Simulation summary

r2SCAN+rVV10 predicts that the band of the rock of CH3 bonded to O (16 modes per cell) on α-cristobalite SiO2(101) with 4.9 OCH3 per nm² (1.6 nm² cell) (remark: such values missed their lab check in r2SCAN+rVV10) has a harmonic wavenumber of the lowest mode in the band of 1175 cm^-1 and a highest harmonic frequency in the band of 1216 cm^-1.
r2SCAN+rVV10 gives the band of the Si-H stretch of SiH3 bonded to Si (mixed with the symmetric Si-H stretch of SiH2 bonded to Ge and Si; 3 modes per cell) at the reacting site after the step Si2H6(g) → Si2H5* + H* (at neighbouring atoms of two dimers in one row (bare Si and bare Ge)) on bare Si(001)-2×1 (2.4 nm² surface cell) (remark: the product may have lower forms) a harmonic wavenumber of the lowest mode in the band of 2168 cm^-1 and a highest harmonic frequency in the band of 2221 cm^-1.